Simulation summary

RPBE on rescaled r²SCAN geometries run on Al2Cu (I4/mcm, No. 140), free-standing (110) nanofilm (thickness 0.57 nm), 5-layer slab, Al-terminated on both sides, outermost Al–Al interlayer spacing 1.35 Å before relaxation, ordered O adlayer on the top surface at 4.9 atoms/nm², transport along [1-1-1] at 300 K (remark: not checked against measurements) finished: ballistic Landauer conductance per unit width at μ − E_F = -0.2 eV = 1.91 G₀/nm, ballistic Landauer conductance per unit width at μ − E_F = -0.1 eV = 2.29 G₀/nm, ballistic Landauer conductance per unit width at μ − E_F = +0.1 eV = 3.92 G₀/nm, ballistic Landauer conductance per unit width at μ − E_F = +0.2 eV = 4.62 G₀/nm
RPBE on rescaled r²SCAN geometries run on NiSi (Pnma, No. 62), free-standing (010) nanofilm (thickness 2.34 nm), [001] transport, 14 ML slab, 300 K (remark: not checked against measurements) finished: ballistic Landauer conductance per unit width at μ − E_F = -0.2 eV = 11.7 G₀/nm, ballistic Landauer conductance per unit width at μ − E_F = -0.1 eV = 12.3 G₀/nm, ballistic Landauer conductance per unit width at μ − E_F = +0.1 eV = 12.0 G₀/nm, ballistic Landauer conductance per unit width at μ − E_F = +0.2 eV = 13.6 G₀/nm
RPBE on rescaled r²SCAN geometries run on Au (Fm-3m, No. 225), free-standing (111) nanofilm (thickness 0.24 nm), 1 atom thick, at 300 K, current in the [10-1] direction (remark: not checked against measurements) finished: ballistic conductance normalised to width = 3.05 G₀/nm, ballistic conductance per unit area = 0.975 ×10¹⁵ S/m², ballistic conductance per unit area relative to bulk = 1.12, ratio of electrical conductivity to that of the bulk for a common constant relaxation time = 1.28
RPBE on rescaled r²SCAN geometries run on Ir (Fm-3m, No. 225), free-standing (110) nanofilm (thickness 0.68 nm), slab of 5 atomic layers, ordered H adlayer (9.5 atoms/nm²) on the top surface, 300 K, transport along [1-10] (remark: not checked against measurements; functionals differ widely on its moments) finished: ballistic conductance normalised to width = 14.8 G₀/nm, ballistic conductance per unit area = 1.66 ×10¹⁵ S/m², ballistic conductance per unit area relative to bulk = 0.835, ratio of electrical conductivity to that of the bulk for a common constant relaxation time = 0.499, G_bal/G_bal,clean along the same crystal direction = 1.01